Q: What does HSE06 on r2SCAN+rVV10 geometries give for Hf replacing Ga at the 180° (10-10) DW in wurtzite-phase GaN (zigzag inversion domain boundary (IDB*), charge state q = +1, one defect per 99 Å² of wall) (remark: not checked against measurements; uncorrected for its images' field, which can attract the wall)?
A: The binding energy to the wall (positive if they attract) is 0.080 eV and the size of its energy difference between the two domains is 0.000 eV.

Q: What does PBEsol on r2SCAN+rVV10 geometries give for Y on the Hf sublattice at the 180° domain boundary on (010) in polar orthorhombic HfO2 (Pca2_1, No. 29) (wall without tetragonal-mode reversal or polar-layer shift, one q = -1 defect per 53 Å² of wall, located at (0, 0, 0) in the non-polar parent cell) (remark: not checked against measurements; uncorrected for its images' field, which can attract the wall)?
A: The binding energy to the wall (positive if they attract) is 0.025 eV and the size of its energy difference between the two domains is 0.001 eV.

Q: What does PBEsol on r2SCAN+rVV10 geometries give for N in place of O at the 180° domain wall on (010) in polar orthorhombic (Pca21) HfO2 (with the tetragonal pattern reversed and the polar layers in register, which is locally Pbca, at +1% biaxial strain across the polar axis, charge -1, defect at (0.25, 0.75, 0.25) of the non-polar parent's cell, 3-fold O site, one defect per 53 Å² of wall) (remark: not checked against measurements; uncorrected for its images' field, which can attract the wall)?
A: The binding energy to the wall (positive if they attract) is 0.061 eV and the size of its energy difference between the two domains is 0.000 eV.

Task: estimate the LDA on r2SCAN+rVV10 geometries result for a vacancy of O at the 180° domain wall on (010) in polar orthorhombic (Pca21) ZrO2 (with the tetragonal pattern reversed and the polar layers in register, which is locally Pbca, charge 0, defect at (0.25, 0.75, 0.25) of the non-polar parent's cell, 3-fold O site, one defect per 54 Å² of wall) (remark: not checked against measurements).
Answer: binding energy to the wall (positive if they attract) 0.021 eV and size of its energy difference between the two domains 0.001 eV

Q: What does HSE06 on r2SCAN+rVV10 geometries give for As replacing N at the 180° (11-20) DW in wurtzite-phase AlN (armchair inversion domain boundary, charge state 0, one defect per 107 Å² of wall area) (remark: not checked against measurements)?
A: The binding energy to the wall (positive if they attract) is 0.033 eV and the size of its energy difference between the two domains is 0.000 eV.

Task: estimate the HSE06 on r2SCAN+rVV10 geometries result for W on the Hf sublattice at the 180° domain boundary on (010) in polar orthorhombic Hf0.5Zr0.5O2 (Pca2_1, No. 29) (for a defect in the +2 charge state at (0, 0, 0) of the nonpolar parent cell, one per 53 Å² of Pbca-like wall, tetragonal distortion inverted, polar layers in registry, cation layers alternating along c) (remark: not checked against measurements; uncorrected for its images' field, which can attract the wall).
Answer: binding energy to the wall (positive if they attract) -0.010 eV and size of its energy difference between the two domains 0.000 eV

Q: What does LDA on r2SCAN+rVV10 geometries give for a vacancy of O at the 180° domain wall on (100) in polar orthorhombic (Pca21) Hf0.5Zr0.5O2 (with the tetragonal pattern kept and the polar layers in register, cations ordered in planes that alternate along c, charge 0, defect at (0.25, 0.75, 0.25) of the non-polar parent's cell, 3-fold O site, one defect per 51 Å² of wall) (remark: not checked against measurements; the wall slides freely from some places; the fixed cell favours places midway through a step)?
A: The binding energy to the wall (positive if they attract) is 0.081 eV.

Task: estimate the PBEsol on r2SCAN+rVV10 geometries result for La in place of Hf at the 180° domain wall on (110) in polar orthorhombic (Pca21) Hf0.5Zr0.5O2 (with the tetragonal pattern reversed and the polar layers in register, cations ordered in planes that alternate along c, charge -1, defect at (0.5, 0.5, 0) of the non-polar parent's cell, one defect per 74 Å² of wall) (remark: not checked against measurements; uncorrected for its images' field, which can attract the wall).
Answer: binding energy to the wall (positive if they attract) 0.320 eV and size of its energy difference between the two domains 0.000 eV

Q: What does r2SCAN on r2SCAN+rVV10 geometries give for substitutional F on the O site at the 180° (11-20) domain wall of LiNbO3 (R3c) (Y-type wall, q = +1, defect at (0.875, 0.25, 0.625) in the rhombohedral cell of the paraelectric parent, 82 Å² of wall per defect) (remark: not checked against measurements; uncorrected for its images' field, which can attract the wall)?
A: The binding energy to the wall (positive if they attract) is 0.060 eV and the size of its energy difference between the two domains is 0.000 eV.

Q: What does r2SCAN on r2SCAN+rVV10 geometries give for aluminum replacing hafnium paired with a vacancy of oxygen at the 180-degree domain wall on (010) in polar orthorhombic (Pca21) HfO2 (X2^- mode keeps its sign across the DW, polar layers unshifted, q = +1, pair at (0, 0, 0) and (0.25, -0.25, 0.25) in the nonpolar reference cell, O_3c site, 1 pair/53 Å² of DW) (remark: not checked against measurements; the defect partly reverses its neighbours; the wall slides freely from some places; uncorrected for its images' field, which can attract the wall)?
A: The binding energy to the wall (positive if they attract) is 0.401 eV.

Task: estimate the HSE06 on r2SCAN+rVV10 geometries result for Cr replacing Al at the 180° (11-20) DW in wurtzite-phase AlN (armchair inversion domain boundary, charge state 0, one defect per 107 Å² of wall area) (remark: not checked against measurements).
Answer: binding energy to the wall (positive if they attract) 0.217 eV and size of its energy difference between the two domains 0.002 eV

Q: What does r2SCAN on r2SCAN+rVV10 geometries give for substitutional Zr on the Nb site at the 180° (11-20) domain wall of LiNbO3 (R3c) (Y-type wall, q = -1, defect at (0.5, 0.5, 0.5) in the rhombohedral cell of the paraelectric parent, 82 Å² of wall per defect) (remark: not checked against measurements; uncorrected for its images' field, which can attract the wall)?
A: The binding energy to the wall (positive if they attract) is 0.106 eV and the size of its energy difference between the two domains is 0.001 eV.

Task: estimate the PBEsol on r2SCAN+rVV10 geometries result for W replacing Ti at the 180° (100) DW in tetragonal-phase BaTiO3 (epitaxially strained to SrTiO3 (a and b fixed), charge state q = +2, defect at fractional coordinates (0.5, 0.5, 0.5) of the non-polar parent cell, one defect per 65 Å² of wall) (remark: not checked against measurements; uncorrected for its images' field, which can attract the wall).
Answer: binding energy to the wall (positive if they attract) 0.002 eV and size of its energy difference between the two domains 0.000 eV

Task: estimate the r2SCAN+rVV10 result for Fe in place of Ti paired with a vacancy of O at the head-to-tail 90° domain wall on (101) in tetragonal PbTiO3 (charge +1, defect at (0.5, 0.5, 0.5) and (0.5, 0.5, 1) of the non-polar parent's cell, one defect per 89 Å² of wall) (remark: not checked against measurements; the periodic cell distorts the wall's potential step; uncorrected for its images' field, which can attract the wall).
Answer: binding energy to the wall (positive if they attract) 0.103 eV and size of its energy difference between the two domains 0.497 eV

Task: estimate the r2SCAN on r2SCAN+rVV10 geometries result for an O vacancy at the 180° domain wall on (010) in polar orthorhombic (Pca2₁) HfO2 (Pbca-like boundary, tetragonal distortion in antiphase, polar layers in registry, net defect charge 0 e, at reduced coordinates (0.25, 0.75, 0.25) of the nonpolar parent phase, 3-fold O site, one defect every 53 Å² of boundary) (remark: not checked against measurements).
Answer: binding energy to the wall (positive if they attract) 0.013 eV and size of its energy difference between the two domains 0.000 eV

Task: estimate the HSE06 on r2SCAN+rVV10 geometries result for Sc_Al–V_N pair at the 180° (10-10) DW in wurtzite-phase AlN (zigzag inversion domain boundary IDB*, charge state +1, defect at fractional coordinates (0.333, 0.667, 0) and (0.333, 0.667, -0.5) of the non-polar parent cell, one defect per 93 Å² of wall) (remark: not checked against measurements; uncorrected for its images' field, which can attract the wall).
Answer: binding energy to the wall (positive if they attract) 0.260 eV and size of its energy difference between the two domains 0.204 eV

Q: What does HSE06 on r2SCAN+rVV10 geometries give for Gd replacing Al at the 180° (21-30) DW in wurtzite-phase AlN (IDB* structure, kink-kink separation 2.5 cells, kink-mediated wall motion using the existing kinks, defect charge state q = 0, areal density 1/(82 Å²) on the wall) (remark: not checked against measurements; a deeper place may be missing)?
A: The binding energy to the wall (positive if they attract) is 0.053 eV.

Task: estimate the LDA on r2SCAN+rVV10 geometries result for Ta in place of Hf paired with N in place of O at the 180° domain wall on (010) in polar orthorhombic (Pca21) HfO2 (Pbca-type wall reversing the tetragonal pattern but keeping polar-layer registry, q = 0 complex involving a 3-coordinate O site, at (0, 0, 0) and (0.25, -0.25, -0.25) in the paraelectric parent cell, one per 53 Å² of wall) (remark: not checked against measurements).
Answer: binding energy to the wall (positive if they attract) -0.003 eV and size of its energy difference between the two domains 0.385 eV

Q: What does PBEsol on r2SCAN+rVV10 geometries give for Si in place of Zr at the 180° domain wall on (100) in polar orthorhombic (Pca21) ZrO2 (with the tetragonal pattern reversed and the polar layers in register, charge 0, defect at (0, 0, 0) of the non-polar parent's cell, one defect per 51 Å² of wall) (remark: not checked against measurements; the defect partly reverses its neighbours; the two domains differ here, though by symmetry they shouldn't; the wall slides freely from some places)?
A: The binding energy to the wall (positive if they attract) is -0.065 eV.

Q: What does r2SCAN on r2SCAN+rVV10 geometries give for Sn replacing Ti at the 180° (100) DW in tetragonal-phase BaTiO3 (epitaxially strained to SrTiO3 (a and b fixed), charge state q = 0, defect at fractional coordinates (0.5, 0.5, 0.5) of the non-polar parent cell, one defect per 65 Å² of wall) (remark: not checked against measurements; the defect partly reverses its neighbours)?
A: The binding energy to the wall (positive if they attract) is 0.033 eV and the size of its energy difference between the two domains is 0.000 eV.

Q: What does HSE06 on r2SCAN+rVV10 geometries give for wurtzite AlN, 180° DW, (21-30) wall plane, V_N at the wall (charge state +1, one defect per 83 Å² of an IDB* kinked every 2½ cells, wall step displacing the kinks, +4% biaxial strain perpendicular to the polarization) (remark: not checked against measurements; uncorrected for its images' field, which can attract the wall)?
A: The binding energy to the wall (positive if they attract) is 0.145 eV and the size of its energy difference between the two domains is 0.000 eV.

Q: What does r2SCAN+rVV10 give for Li in place of Zn at the 180° domain wall on (11-20) in wurtzite ZnO (the armchair inversion boundary, charge -1, one defect per 116 Å² of wall) (remark: not checked against measurements; uncorrected for its images' field, which can attract the wall)?
A: The binding energy to the wall (positive if they attract) is 0.024 eV and the size of its energy difference between the two domains is 0.000 eV.

Task: estimate the LDA on r2SCAN+rVV10 geometries result for Ca replacing Al at the 180° (10-10) DW in wurtzite-phase AlN (zigzag inversion domain boundary (IDB*), charge state q = -1, one defect per 185 Å² of wall) (remark: not checked against measurements; uncorrected for its images' field, which can attract the wall).
Answer: binding energy to the wall (positive if they attract) 0.164 eV and size of its energy difference between the two domains 0.000 eV

Q: What does PBEsol on r2SCAN+rVV10 geometries give for Sr on the Hf sublattice at the 180° domain boundary on (010) in polar orthorhombic HfO2 (Pca2_1, No. 29) (Pbca-type wall (tetragonal X2⁻ mode changes sign, polar layers in register), net charge -2, defect at fractional position (0, 0, 0) of the nonpolar parent, wall area 106 Å² per defect) (remark: not checked against measurements; uncorrected for its images' field, which can attract the wall)?
A: The binding energy to the wall (positive if they attract) is 0.100 eV and the size of its energy difference between the two domains is 0.001 eV.

Task: estimate the r2SCAN on r2SCAN+rVV10 geometries result for yttrium replacing hafnium paired with a vacancy of oxygen at the 180-degree domain wall on (010) in polar orthorhombic (Pca21) Hf0.5Zr0.5O2 (with the tetragonal pattern reversed and the polar layers in register, which is locally Pbca, cations ordered in planes that alternate along c, charge +1, defect at (0, 0, 0) and (0.25, -0.25, 0.25) of the non-polar parent's cell, 3-fold O site, one defect per 53 Å² of wall) (remark: not checked against measurements; uncorrected for its images' field, which can attract the wall).
Answer: binding energy to the wall (positive if they attract) 0.035 eV and size of its energy difference between the two domains 0.000 eV

Task: estimate the HSE06 on r2SCAN+rVV10 geometries result for a vacancy of Ga at the 180° domain wall on (10-10) in wurtzite GaN (the zigzag inversion boundary IDB*, charge -3, one defect per 99 Å² of wall) (remark: not checked against measurements; uncorrected for its images' field, which can attract the wall).
Answer: binding energy to the wall (positive if they attract) 0.619 eV and size of its energy difference between the two domains 0.000 eV

Task: estimate the HSE06 on r2SCAN+rVV10 geometries result for Mg in place of Ti paired with a vacancy of O at the head-to-tail 90° domain wall on (101) in tetragonal PbTiO3 (charge 0, defect at (0.5, 0.5, 0.5) and (0.5, 0.5, 0) of the non-polar parent's cell, one defect per 89 Å² of wall) (remark: not checked against measurements).
Answer: binding energy to the wall (positive if they attract) 0.403 eV and size of its energy difference between the two domains 0.085 eV

Q: What does HSE06 on r2SCAN+rVV10 geometries give for Mg replacing Al at the 180° (11-20) DW in wurtzite-phase AlN (armchair inversion domain boundary, charge state -1, one defect per 107 Å² of wall area) (remark: not checked against measurements; uncorrected for its images' field, which can attract the wall)?
A: The binding energy to the wall (positive if they attract) is 0.018 eV and the size of its energy difference between the two domains is 0.000 eV.

Q: What does r2SCAN on r2SCAN+rVV10 geometries give for Be replacing Al at the 180° (21-30) DW in wurtzite-phase AlN (IDB* structure, kink-kink separation 2.5 cells, kink-mediated wall motion using the existing kinks, defect charge state q = -1, areal density 1/(82 Å²) on the wall) (remark: not checked against measurements; uncorrected for its images' field, which can attract the wall)?
A: The binding energy to the wall (positive if they attract) is 0.156 eV and the size of its energy difference between the two domains is 0.000 eV.

Task: estimate the r2SCAN on r2SCAN+rVV10 geometries result for Mg in place of Li at the 180° domain wall on (11-20) in R3c LiNbO3 (the Y wall, charge +1, defect at (0.25, 0.25, 0.25) of the non-polar parent's rhombohedral cell, one defect per 82 Å² of wall) (remark: not checked against measurements; uncorrected for its images' field, which can attract the wall).
Answer: binding energy to the wall (positive if they attract) 0.003 eV and size of its energy difference between the two domains 0.000 eV

Task: estimate the PBEsol on r2SCAN+rVV10 geometries result for yttrium replacing zirconium paired with a vacancy of oxygen at the 180-degree domain wall on (010) in polar orthorhombic (Pca21) ZrO2 (Pbca-type wall reversing the tetragonal pattern but keeping polar-layer registry, q = +1 complex involving a 3-coordinate O site, at (0, 0, 0) and (0.25, -0.25, -0.25) in the paraelectric parent cell, one per 54 Å² of wall) (remark: not checked against measurements; the defect partly reverses its neighbours; the defect changes its form as the wall passes; a layer can be half reversed, so the wall's places are only nominal; uncorrected for its images' field, which can attract the wall).
Answer: binding energy to the wall (positive if they attract) -0.057 eV

Q: What does LDA on r2SCAN+rVV10 geometries give for Sr on the Zr sublattice at the 180° domain boundary on (010) in polar orthorhombic ZrO2 (Pca2_1, No. 29) (Pbca-type wall (tetragonal X2⁻ mode changes sign, polar layers in register), net charge -2, defect at fractional position (0, 0, 0) of the nonpolar parent, wall area 54 Å² per defect) (remark: not checked against measurements; uncorrected for its images' field, which can attract the wall)?
A: The binding energy to the wall (positive if they attract) is 0.093 eV and the size of its energy difference between the two domains is 0.000 eV.